(1 1 0) bcc wolfram surface, 4.5 Å thick | SevenNet-l3i5 (machine-learned potential) | surface energy γ 3.37 J m⁻²; vs expt.: W (Im-3m): mean surface energy = 2.9 J/m² (crystal-vapour)
(0 1 0) ordered Hf0.75Zr0.25N surface in C2/m, 4.8 Å thick | DFT (PBEsol) | surface energy γ 3.08 J m⁻²